| compound | symmetry | system | functional | remark | result |
|---|---|---|---|---|---|
| elemental silicon-I | - | S$_{Si}$-Au$_{Si}$ associate, minimum-energy configuration at every charge state | r2SCAN | the spin is unsure | (+/0) level relative to the valence band maximum 0.35 eV; pressure coefficient of ε(+1/0) − E$_{V}$ -3 meV/GPa; pressure dependence of the (+1/0) level depth below E$_{C}$, d(E$_{C}$ − E$_{T}$)/dP -14 meV/GPa |
| PbZrO3 | Pbam | interstitial Pt | r²SCAN with HSE06 band edges | a lower state may be missing; spin-orbit coupling matters here, and is left out; less sure for a partly filled d or f shell; a charge may not be stable; the host's gap is unsure | (4+/3+) level relative to the valence band maximum 0.95 eV; (4+/3+) level's depth below the conduction band minimum 2.91 eV; (3+/2+) level relative to the valence band maximum 1.10 eV; (3+/2+) level's depth below the conduction band minimum 2.76 eV |
| interstitial Ni in a-SiCN:H with 39 at.% H | - | cell average, taking the minimum-energy configuration from each cell | PBEsol on r²SCAN geometries | not checked against measurements; the glass is a bond-switching model | (+/0) level relative to the valence band maximum 0.69 eV |
| α-Al2O3 | R-3c | Co on Al's site, net spin 0 μB at charge 0 and 1 μB at charge -1, in a metastable form at charge -1 | HSE06 | a lower electronic state was found | acceptor ionization energy (0/-) 3.92 eV; (0/-) level's depth below the conduction band minimum 4.20 eV |
| monoclinic hafnium(IV) oxide | - | v$_{O}$-N$_{O}$ associate, on O bonded to 4 Hf at 2.20 Å on average and O bonded to 4 Hf at 2.20 Å on average, magnetization 1 μB per cell at charge 0 and 0 μB per cell at charge -1, not the lowest-energy form at charge 0 | DD-r²SCAN | - | acceptor ionization energy (0/-) 4.50 eV; (0/-) level's depth below the conduction band minimum 2.08 eV |
| zincblende zinc telluride | - | Sb$_{Zn}$ center, net magnetization 1 μB (q = +2), 0 μB (q = +1) | DD-r²SCAN | - | (2+/+) level relative to the valence band maximum 0.19 eV; (2+/+) level's depth below the conduction band minimum 2.30 eV |
| 4H-carborundum | P6$_{3}$mc | B$_{Si}$-Al$_{Si}$ associate, minimum-energy configuration at every charge state | DD-r²SCAN | not checked against measurements | acceptor ionization energy (0/-) 0.50 eV; pressure coefficient of ε(0/-1) − E$_{V}$ 3 meV/GPa; pressure dependence of the (0/-1) level depth below E$_{C}$, d(E$_{C}$ − E$_{T}$)/dP 0 meV/GPa |
| wurtzite cadmium(II) selenide | P6$_{3}$mc | Bi$_{Cd}$ center | HSE06 + a hydrogenic model with r²SCAN's band mass | spin-orbit coupling matters here, and is left out | (+/0) level relative to the valence band maximum 1.57 eV; donor ionization energy (+/0) 0.02 eV |
| zincblende gallium monoarsenide | F$\bar{4}$3m | W$_{i}$ center, net magnetization 2 μB (q = +2), 1 μB (q = +1) | r2SCAN | this method missed its lab check | (2+/+) level relative to the valence band maximum 0.26 eV; (2+/+) level's depth below the conduction band minimum 0.70 eV |
| hexagonal lanthanum sesquioxide | P$\bar{3}$m1 | O$_{i}$-Y$_{La}$ associate, minimum-energy configuration at every charge state | HSE06 | not checked against measurements | (0/2-) level relative to the valence band maximum 2.32 eV; pressure coefficient of ε(0/-2) − E$_{V}$ 35 meV/GPa; pressure dependence of the (0/-2) level depth below E$_{C}$, d(E$_{C}$ − E$_{T}$)/dP -30 meV/GPa |
| rutile tin(IV) oxide | P4$_{2}$/mnm | N$_{O}$ center, net magnetization 1 μB (q = 0), 0 μB (q = -1) | DD-r²SCAN | - | acceptor ionization energy (0/-) 3.22 eV; (0/-) level's depth below the conduction band minimum 0.77 eV |
| Si$_{2}$CN$_{4}$ (silicon carbodiimide nitride) | Aea2 | Cr$_{i}$ center | HSE06 | a lower state may be missing; less sure for a partly filled d or f shell; a charge may not be stable; the host's gap may be too narrow; this method missed its lab check | acceptor ionization energy (0/-) 4.18 eV; (0/-) level's depth below the conduction band minimum 1.60 eV |
| ordered Ga$_{0.25}$Al$_{0.75}$P | P$\bar{4}$3m | vanadium dopant on an Al site, ordered alloy | r²SCAN with HSE06 band edges | less sure for a partly filled d or f shell; this method missed its lab check | (+/0) level relative to the valence band maximum 0.36 eV; donor ionization energy (+/0) 1.94 eV; acceptor ionization energy (0/-) 2.12 eV; (0/-) level's depth below the conduction band minimum 0.19 eV |
| wurtzite GaN | P63mc | Ca on Ga's site next to a vacancy of Ga, net spin 1 μB at charge +1 and 0 μB at charge 0 | HSE06 | the same atoms are lower as another defect | (+/0) level relative to the valence band maximum 0.93 eV; donor ionization energy (+/0) 2.29 eV |
| ordered Ga$_{0.125}$Al$_{0.875}$N | Cm | C$_{Al}$ center, ordered compound, not a random alloy, Wyckoff site 4b, 4 × N at d$_{avg}$ = 1.89 Å | G0W0@r²SCAN + r²SCAN relaxation energies | a charge may not be stable; an unsure finite-size correction; the host's gap may be too narrow; not converged with the cell's size; not checked against measurements | (2-/3-) level relative to the valence band maximum 5.42 eV |
| In_i in amorphous LaAlO$_{3}$ | - | cell average, taking the minimum-energy configuration from each cell | HSE06 on r²SCAN geometries | not checked against measurements; a learned potential made the glass | (3+/+) level relative to the valence band maximum 2.91 eV |
| beta-gallium sesquioxide | C2/m | Zn$_{Ga}$-Mg$_{Ga}$ associate, minimum-energy configuration at every charge state | DD-r²SCAN | the spin is unsure; not checked against measurements | acceptor ionization energy (0/-) 1.70 eV; pressure coefficient of ε(0/-1) − E$_{V}$ -10 meV/GPa; pressure dependence of the (0/-1) level depth below E$_{C}$, d(E$_{C}$ − E$_{T}$)/dP 55 meV/GPa |
| cristobalite-like germanium(IV) selenide | I$\bar{4}$2d | W$_{i}$ center | r²SCAN+rVV10 with HSE06 band edges | a lower state may be missing; spin-orbit coupling matters here, and is left out; less sure for a partly filled d or f shell | (2+/+) level relative to the valence band maximum 0.95 eV; (2+/+) level's depth below the conduction band minimum 1.43 eV; (+/0) level relative to the valence band maximum 1.24 eV; donor ionization energy (+/0) 1.14 eV; (2-/3-) level relative to the valence band maximum 1.95 eV; (2-/3-) level's depth below the conduction band minimum 0.42 eV |
| monoclinic zirconium(IV) oxide | - | F$_{i}$-Ti$_{Zr}$ associate, minimum-energy configuration at every charge state | HSE06 | not checked against measurements | (-/2-) level relative to the valence band maximum 3.92 eV; pressure coefficient of ε(-1/-2) − E$_{V}$ 17 meV/GPa; pressure dependence of the (-1/-2) level depth below E$_{C}$, d(E$_{C}$ − E$_{T}$)/dP -21 meV/GPa |
| ordered PbZr$_{0.5}$Ti$_{0.5}$O$_{3}$ | R3m | Ni$_{Zr}$ center | HSE06 | less sure for a partly filled d or f shell; the host's gap is unsure; this method missed its lab check | (0/2-) level relative to the valence band maximum 0.51 eV; (0/2-) level's depth below the conduction band minimum 3.41 eV |
| quartz (silicon(IV) oxide) | P3$_{2}$21 | H$_{i}$-C$_{Si}$ associate, net spin moment: 1 μB for charge 0, 0 μB for charge -1, metastable defect configuration for charge 0 | HISS | one charge is never the lowest (negative U); this method missed its lab check | acceptor ionization energy (0/-) 5.32 eV; (0/-) level's depth below the conduction band minimum 3.65 eV |
| ordered Hf$_{0.5}$Zr$_{0.5}$O$_{2}$ | Cmmm | La$_{Zr}$ center | DD-RSH-CAM | less sure for a partly filled d or f shell; this method missed its lab check | (+/-) level relative to the valence band maximum 1.36 eV; (+/-) level's depth below the conduction band minimum 5.16 eV |
| Al2SbAs | P-4m2 | Ti on Al's site, an ordered alloy | G0W0@r²SCAN + r²SCAN+rVV10 relaxation energies | spin-orbit coupling matters here, and is left out; less sure for a partly filled d or f shell; not converged with the cell's size; not checked against measurements | (+/0) level relative to the valence band maximum 0.82 eV |
| an extra Mo atom in amorphous TiSi2O6 | - | mean over cells' lowest sites | HSE06 on r²SCAN geometries | not checked against measurements; a learned potential made the glass | (3+/2+) level relative to the valence band maximum 2.56 eV; (2+/+) level relative to the valence band maximum 3.28 eV |